{"formula": "Sr2MgRh4Sb3", "sg": "P-4m2", "xc": "r2SCAN", "imaginary dielectric function ε2 (interband only) at 0.5 eV": 53, "imaginary dielectric function ε2 (interband only) at 0.75 eV": 38, "imaginary dielectric function ε2 (interband only) at 1 eV": 32, "imaginary dielectric function ε2 (interband only) at 1.25 eV": 21, "imaginary dielectric function ε2 (interband only) at 1.5 eV": 16, "imaginary dielectric function ε2 (interband only) at 2 eV": 16}
{"formula": "quadruple perovskite DyCu3Mn4O12", "xc": "r2SCAN+U", "imaginary dielectric function ε2 (interband only) at 0.5 eV": 4.4, "imaginary dielectric function ε2 (interband only) at 0.75 eV": 2.1, "imaginary dielectric function ε2 (interband only) at 1 eV": 1.5, "imaginary dielectric function ε2 (interband only) at 1.25 eV": 1.4, "imaginary dielectric function ε2 (interband only) at 1.5 eV": 1.5, "imaginary dielectric function ε2 (interband only) at 2 eV": 3.8}
{"formula": "SnTaTe2", "sg": "P-6m2", "xc": "r2SCAN+rVV10", "imaginary dielectric function ε2 (interband only) at 3 eV": 10, "imaginary dielectric function ε2 (interband only) at 5 eV": 12}
{"formula": "Nb5ZnSn3", "sg": "P63/mcm", "xc": "r2SCAN", "imaginary dielectric function ε2 (interband only) at 3 eV": 14, "imaginary dielectric function ε2 (interband only) at 5 eV": 10}
{"formula": "ZnGaAl6", "sg": "P4/mmm", "xc": "r2SCAN", "imaginary dielectric function ε2 (interband only) at 0.5 eV": 169, "imaginary dielectric function ε2 (interband only) at 0.75 eV": 96, "imaginary dielectric function ε2 (interband only) at 1 eV": 33, "imaginary dielectric function ε2 (interband only) at 1.25 eV": 18, "imaginary dielectric function ε2 (interband only) at 1.5 eV": 17, "imaginary dielectric function ε2 (interband only) at 2 eV": 34}
{"formula": "palladium ditelluride (PdTe2)", "sg": "Pnma", "xc": "r2SCAN+rVV10", "imaginary dielectric function ε2 (interband only) at 3 eV": 9.5, "imaginary dielectric function ε2 (interband only) at 5 eV": 4.1}
{"formula": "Hf2TiAlC", "sg": "P4/mmm", "xc": "r2SCAN", "imaginary dielectric function ε2 (interband only) at 3 eV": 26, "imaginary dielectric function ε2 (interband only) at 5 eV": 8.2}
{"formula": "HfRhIrSn", "sg": "F-43m", "xc": "r2SCAN", "imaginary dielectric function ε2 (interband only) at 3 eV": 18, "imaginary dielectric function ε2 (interband only) at 5 eV": 16}